Calculated properties

| formula | symmetry | functional | c-axis hole effective mass [m_e] | hole effective mass along [010] [m_e] | hole eff. mass (a direction) [m_e] |
|---|---|---|---|---|---|
| CdC₁₀N₂H₈Br₂ | Cmmm | r²SCAN+rVV10 | 0.41 | 17 | 26 |